DFT results

ZrSiC2 (R3m), (11-20) surface plane, 5.0 Å slab by PBE => calculated energy band gap 0.00 eV
Pt2Mo-type VNi2 (Immm), (001) surface, 3.8 Å film by LDA => calculated energy band gap 0.00 eV
sinoite (Si2N2O), (010) surface plane, 5.5 Å slab by r2SCAN => calculated energy band gap 3.12 eV
Ir4Ni3PdGe3Si5 (Pm) by PBEsol => calculated energy band gap 0.00 eV